{"compound": "ordered CdSe0.5Te0.5", "space_group": "P-4m2", "method": "PET-MAD-S 1.6 (machine-learned potential)", "total energy with respect to the P3m1 structure [meV per atom]": -4.12}
{"compound": "ordered ZnS0.5Se0.5", "space_group": "P-4m2", "method": "PET-MAD-S 1.6 (machine-learned potential)", "total energy with respect to the P3m1 structure [meV per atom]": -4.12}
{"compound": "lithium aluminate", "space_group": "P6_3/mmc", "method": "PBEsol", "remark": "doubtful: it includes the strain energy of another functional's geometry", "total energy with respect to the P3m1 structure [meV per atom]": -59.03}
{"compound": "orthorhombic perovskite lanthanum scandate", "method": "revTPSS", "remark": "doubtful: it includes the strain energy of another functional's geometry", "total energy with respect to the P3m1 structure [meV per atom]": -217.6}
{"compound": "ZnSnS3", "space_group": "P3m1", "system": "starting from the monoclinic Cm structure", "method": "revPBE+D3", "total energy with respect to the P3m1 structure [meV per atom]": 0.00}
{"compound": "CoPd", "space_group": "R-3m", "method": "MEAM (force field)", "total energy with respect to the P3m1 structure [meV per atom]": -53.60}
{"compound": "ReRu", "space_group": "R-3m", "method": "optB86b-vdW", "remark": "doubtful: it includes the strain energy of another functional's geometry", "total energy with respect to the P3m1 structure [meV per atom]": 113.4}
{"compound": "4H-germanium carbide", "system": "initial structure: P63mc, variant 2", "method": "LDA (VWN)", "remark": "doubtful: it includes the strain energy of another functional's geometry", "total energy with respect to the P3m1 structure [meV per atom]": -0.72}
{"compound": "ordered InP0.5As0.5", "space_group": "P-4m2", "method": "PW91", "total energy with respect to the P3m1 structure [meV per atom]": -8.04}
{"compound": "moissanite-6H (silicon carbide)", "system": "initial structure: P63mc", "method": "PBE", "total energy with respect to the P3m1 structure [meV per atom]": -0.41}
{"compound": "CuPt-ordered In0.5Ga0.5As", "method": "MACE-MPA-0 (machine-learned potential)", "total energy with respect to the P3m1 structure [meV per atom]": 5.48}
{"compound": "RuCo", "space_group": "Pm-3m", "method": "MACE-MPA-0 (machine-learned potential)", "total energy with respect to the P3m1 structure [meV per atom]": 203.7}
{"compound": "3R-copper aluminum oxide", "method": "SCAN", "remark": "doubtful: it includes the strain energy of another functional's geometry", "total energy with respect to the P3m1 structure [meV per atom]": -488.7}
{"compound": "gamma-TiAl", "space_group": "P4/mmm", "method": "TPSS", "remark": "doubtful: it includes the strain energy of another functional's geometry", "total energy with respect to the P3m1 structure [meV per atom]": -318.6}
{"compound": "InGaTe2", "space_group": "I4cm", "method": "PET-MAD-S 1.6 (machine-learned potential)", "remark": "doubtful: it includes the strain energy of another functional's geometry", "total energy with respect to the P3m1 structure [meV per atom]": 84.71}
{"compound": "ordered Cd0.5Hg0.5Se", "space_group": "R3m", "method": "Stillinger-Weber (force field)", "total energy with respect to the P3m1 structure [meV per atom]": -0.01}